DFT results

* MgCdTe2 in R3m, Ag substituting for Mg (site 1 of 2), 1 in 8: TM (remark: doubtful) net spin magnetisation per cell 0.481 μ_B, maximum spin magnetic moment on a single atom 0.059 μ_B
* Cu$_2$MgSiS$_4$ in Pmn2$_1$, W-on-Mg substitution, 1 out of 4: PBEsol+U net spin magnetisation per cell 2 μ_B, maximum spin magnetic moment on a single atom 0.792 μ_B
* FeTa$_2$K$_3$O$_9$ in P-3m1, neutral vacancy on the Ta sublattice, 30-atom supercell: r²SCAN+rVV10 net spin magnetisation per cell 11 μ_B, maximum spin magnetic moment on a single atom 2.232 μ_B
* ε-vanadyl phosphate in Cc, Ge-on-P substitution, 1 out of 4: PBEsol+U net spin magnetisation per cell 1 μ_B, maximum spin magnetic moment on a single atom 0.271 μ_B
* TeSe$_2$, Cl-on-Se substitution in a sheet, 1 out of 24: DFT (LDA) net spin magnetisation per cell 1.001 μ_B, maximum spin magnetic moment on a single atom 0.245 μ_B
* ZnCu$_2$SiS$_2$Se$_2$ in C2, I-on-S substitution, 1 out of 8: DFT-PBEsol (remark: doubtful) net spin magnetisation per cell 0.333 μ_B, maximum spin magnetic moment on a single atom 0.068 μ_B
* Ru$_3$LaBa$_4$O$_{12}$ in C2/m, Mn-on-Ru substitution (site 1 of 2), 1 out of 6: HSE03 net spin magnetisation per cell 13 μ_B, maximum spin magnetic moment on a single atom 2.614 μ_B
* TiS$_3$ (titanium trisulfide) in P2$_1$/m, Co-on-Ti substitution, 12.5% Co doping: DFT (LDA) (remark: doubtful: the moment doesn't fit the electron count, so bands are partly filled on this k-mesh) net spin magnetisation per cell 0.745 μ_B, maximum spin magnetic moment on a single atom 0.422 μ_B